Simulation summary

formula & system & theory & remark & electric quadrupole coupling constant C_Q of the O-17 nucleus [MHz] \\
\hline
a-InGaZnO4 cooled at a rate of 270 × 10¹² K/s & O atom (bonded to 1 Ga and 2 Zn at 1.87 to 1.93 Å), defect-free, melt-quenched sample 8 & r2SCAN with semicore states & such values missed their lab check; a learned potential made the glass & 4.21 \\